Simulation summary

## anti-CdI2-type Ti2O [P-3m1]
r2SCAN+D4 results
magnetization M: 0.0 μB per atom

## ZnMn<sub>23</sub>F<sub>48</sub> [P1]
r2SCAN+U results
magnetization M: 0.1 μB per atom

## NaNb<sub>8</sub>O<sub>14</sub> [Pbam]
r²SCAN results
remark: the magnetic order is undecided
magnetization M: 0.0 μB per atom

## Lu<sub>16</sub>NbV<sub>15</sub>O<sub>64</sub> [I-4m2]
r²SCAN results
magnetization M: 0.0 μB per atom